Simulation summary

[DFT (PBE)] double perovskite BiYBa₂O₆: volumetric mass density = 6.796 g/cm3, mean nearest-neighbour distance = 2.318 angstrom, cell parameter a = 8.678 angstrom, average nearest-neighbor distance at the 6-coordinate Bi site = 2.118 angstrom [observed: a = 8.568 Å (ordered perovskite)]
[DFT (r2SCAN)] TaVN₂ (tantalum vanadium nitride) (space group Amm2, orthorhombic), under biaxial strain of +1.6% in the (001) plane: electronic density of states near the Fermi level (within about 0.2 eV) = 0.072 states/eV per atom, ΔE vs. the undeformed cell = 11.73 meV/atom, average in-plane normal stress (+ tensile, − compressive) = 12.05 GPa